{"formula": "β-gallium monosulfide", "case": "ultrathin sheet, 4-layer", "xc": "PBEsol+D3", "effective mass of electrons [m0]": 0.47}